Calculated properties

An O atom (neighbours Ga at 1.87 Å (which has 3 O), In at 2.11 Å (4 O), In at 2.22 Å (4 O); 2.26 Å from the defect) at an O vacancy holding one H (charge +1; as H on metal; the missing O was bonded to 1 In, 1 Ga and 1 Zn; nearest metals Ga at 1.6 Å, Zn at 2.1 Å, In at 2.5 Å, Zn at 3.0 Å and In at 3.6 Å) in low-density non-crystalline InGaZnO4 (mass density 5.24 g/cm³) was studied in r2SCAN (remark: such values missed their lab check; a learned potential made the glass; the sign means little, as η is near 1), where its ¹⁷O quadrupolar coupling constant C_Q equals -3.73 MHz and its quadrupolar asymmetry equals 0.91.